Computed values

DFT-PBE run on Mg3CdI8, sheet (remark: doubtful: the cell and its end members may not have kept one structure) finished: mixing energy relative to isostructural CdI2 and MgI2 sheets = 2.573 meV per atom